Simulation summary

DFT-PBEsol gives SrTiO3 in R3m an E$_f$ of -3.28 eV/atom. Experiment gives SrTiO3 (Pm-3m) a formation enthalpy of -1672.4 kJ/mol (298 K).